First-principles data

Formula	Space group	System	Theory	Remark	Result
H/Si(100)-(2×1) at one H per dimer atom	-	bis(cyclopentadienyl)dihydridomolybdenum adsorbed, 1.18 nm² cell	HSE06-D3(BJ)//r2SCAN+rVV10	not checked against measurements	energy change on adsorption of the intact molecule (negative if bound) -0.64 eV
5-layer WS2 slab with the stacking sequence AbA BcB AbA BaB AcA	-	sites lettered from the bottom, anions in capitals	r2SCAN+rVV10	not checked against measurements	difference in mean electrostatic potential at the atomic sites (layer 2 minus layer 1, counted from the bottom) -46.2 mV; interlayer charge transfer (electrons moving from layer 1 up to layer 2) 1.66 ×10¹² cm⁻²; difference in mean electrostatic potential at the atomic sites (layer 3 minus layer 2, counted from the bottom) 54.5 mV; interlayer charge transfer (electrons moving from layer 2 up to layer 3) -1.70 ×10¹² cm⁻²; difference in mean electrostatic potential at the atomic sites (layer 4 minus layer 3, counted from the bottom) -0.3 mV; interlayer charge transfer (electrons moving from layer 3 up to layer 4) 0.00 ×10¹² cm⁻²
orthorhombic platinum silicide (PtSi)	Pnma	(101) facet, outer planes as cut: Pt/Pt/Si/Si at depths of 0.0/0.1/0.2/0.9 Å, axes: 5.7 × 3.6 × 6.0 Å	RPBE//rev-vdW-DF2	not checked against measurements	surface energy σ 1.0 J/m²
aqueous cleavage of the In-O bond of [In(OH)3-OSi(OH)3]⁻ (a cluster model of a silicate of In) by H2O2 (keeping its O-O bond)	-	3 further explicit waters, etchant at 1 mol/L, a path on which the metal first binds the new group	ωB97M-V/SMD//B3LYP-D4	this method missed its lab check; includes the metal's uptake of water; the metal may hold too few waters; forms with a further bridge, which can be much lower, were left out	Gibbs free energy of the reactant complex relative to the separated reactants at 25 °C -5.4 kJ mol⁻¹; Gibbs free energy of the first transition state (In-O bond formation) relative to the separated reactants at 25 °C 4.0 kJ mol⁻¹; Gibbs energy change at 25 °C from the separated reactants to the first intermediate (bond uncleaved, metal bearing a new group other than water) 1.1 kJ mol⁻¹; ΔG(separated reactants → TS2) at 25 °C with 2 H transfers in TS2 33.2 kJ mol⁻¹; relative free energy of the bond-intact second intermediate bearing a new non-aqua ligand on the metal (25 °C, sum of isolated reactants set to zero) 22.3 kJ mol⁻¹; Gibbs free energy of TS3 (In-O bond cleavage) relative to the separated reactants at 25 °C 28.3 kJ mol⁻¹
a-SiO2 (F coverage: 4.1 nm⁻²)	-	reaction F* + HfCp(NMe2)3 → NMe2* + Hf(C5H5)F(NMe2)2 (HfCp(NMe2)3 = (cyclopentadienyl)tris(dimethylamido)hafnium), 1.45 nm² cell, gas at 10 Pa	transition-state theory on rev-vdW-DF2//r2SCAN+rVV10	this method missed its lab check on sticking probabilities; a higher saddle may lie on the way; a lower path may exist; one patch of a glass that a learned potential made; the slab has a lower form	log10 of the net rate per site in s⁻¹ at 150 °C, for this reaction in the absence of competing ones 2.6; log10 of the net rate per site in s⁻¹ at 250 °C, for this reaction in the absence of competing ones 1.2; log10 of the net rate per site in s⁻¹ at 350 °C, for this reaction in the absence of competing ones 0.3; log10 of the net rate per site in s⁻¹ at 450 °C, for this reaction in the absence of competing ones -0.3
gas-phase reaction NbF4(NCO) → NbF4 + NCO	-	-	a collision-limit estimate on ωB97M-V//PBE0-D3(BJ)	not checked against measurements	log10 of an upper bound on the high-pressure rate constant in s⁻¹ at 200 °C -21.3; log10 of an upper bound on the high-pressure rate constant in s⁻¹ at 300 °C -14.3; log10 of an upper bound on the high-pressure rate constant in s⁻¹ at 400 °C -9.3
free-standing (100) slab of antipolar orthorhombic (Pbca) HfO2 with 6 cation layers	-	indexed on a 10.0 × 5.2 × 5.0 Å cell, with 1 × (3 O replaced by 2 N) on each face per 26 Å² cell	r2SCAN+rVV10	not checked against measurements	bulk-referenced out-of-plane strain between cation planes 1 and 2 (labeled from the surface, two-face average) -0.7 %; bulk-referenced out-of-plane strain between cation planes 2 and 3 (labeled from the surface, two-face average) -0.7 %; bulk-referenced out-of-plane strain between cation planes 3 and 4 (labeled from the surface, two-face average) 0.4 %
a-InZnO (In:Zn = 1:2)	-	Zn atom (bonded to 4 O; 3.78 Å from the defect) at an O vacancy holding two H (charge 0; as two H on metals; the missing O was bonded to 2 In and 2 Zn; nearest metals Zn at 1.9 Å, In at 2.1 Å, In at 2.2 Å, Zn at 3.0 Å and Zn at 3.3 Å)	r2SCAN	such values missed their lab check; a learned potential made the glass	C_Q(⁶⁷Zn) 19.2 MHz; quadrupolar asymmetry 0.57
an isolated pair of neutral Co and Tl atoms	-	lowest electronic state found	scalar-relativistic r2SCAN	-	splitting between the two lowest-energy electron configurations found (R = 1.1 Å) 0.02 eV; splitting between the two lowest-energy electron configurations found (R = 1.2 Å) 0.23 eV; splitting between the two lowest-energy electron configurations found (R = 1.3 Å) 0.38 eV; splitting between the two lowest-energy electron configurations found (R = 1.4 Å) 0.71 eV; splitting between the two lowest-energy electron configurations found (R = 1.5 Å) 0.17 eV; splitting between the two lowest-energy electron configurations found (R = 1.6 Å) 0.46 eV
Cd-doped polar orthorhombic HfO2 (Pca2₁) with Cd on 9.38% of cation sites and charge-compensating vacancies on 4.69% of O sites	-	stress-free, one quasi-random Hf29Cd3O61 cell	r2SCAN+rVV10	not checked against measurements	unit-cell dimension a 5.214 angstrom; cell length b 5.040 angstrom; c-axis lattice parameter 5.078 angstrom
O-vacancy defect in amorphous InGaZnO4	-	mean over 7 sites with 1 In + 1 Ga + 1 Zn around the O site	HSE06	a learned potential made the glass; not checked against measurements; the RPA puts such levels lower in energy; some of its traps are shallow in r2SCAN, and may ionise in a larger cell	(+2/0) charge transition level below the conduction band minimum, after any downhill hop in each charge state -0.21 eV
gaseous HfF(NH2)⁺	-	doublet, cation of: amidofluorohafnium	ωB97X-D3(BJ)	-	zero-point energy correction 0.726 eV; lowest normal-mode frequency (harmonic) 156 cm-1; largest harmonic wavenumber 3602 cm-1